Calculated properties

* Al3 As2 Sb1(10-10) slab (P63mc, hexagonal), t_film = 10.7 Å: GGA-PBEsol electron affinity χ 4.01 eV
* As2 In2 O1 Rb2(010) slab (C2/m, monoclinic), t_film = 10.7 Å: HSEsol electron affinity χ 3.03 eV
* Fe1 S1 Se1(010) slab (P21/c, monoclinic), t_film = 11.0 Å: HSE06 hybrid DFT electron affinity χ 3.93 eV
* Bi1 Ga1 Se3(010) slab (P21/m, monoclinic), t_film = 11.7 Å: r2SCAN meta-GGA electron affinity χ 4.16 eV
* orthorhombic BiMnO3(001) slab, t_film = 10.8 Å: r2SCAN meta-GGA electron affinity χ 4.45 eV
* F1 In1 O3 Se1(001) slab (P-1, triclinic), t_film = 19.6 Å: WC electron affinity χ 3.97 eV
* NaAlSe2 (I4/mcm), (100) surface, 3.8 Å film: GGA-PBEsol electron affinity χ 3.10 eV
* K2Na2HgAs2 (R-3m), (11-20) surface, 10.6 Å film: r2SCAN meta-GGA electron affinity χ 2.32 eV
* Mg2Zn3S4Se (I-4m2), (100) surface, 7.8 Å film: GGA-PBEsol electron affinity χ 3.61 eV
* O6 Sr1 V2(010) slab (C2/m, monoclinic), t_film = 5.4 Å: GGA-PBEsol electron affinity χ 4.34 eV
* S1 Sn1(010) slab (P212121, orthorhombic), t_film = 8.9 Å: HSE06 hybrid DFT electron affinity χ 3.48 eV [measured: S1 Sn1 (Pnma): electron affinity 3.65 eV (single crystal, 300 K, XPS and IPES)]
* Cd3SSeTe (P63mc), (10-10) surface, 3.8 Å film: HSE06 hybrid DFT electron affinity χ 3.44 eV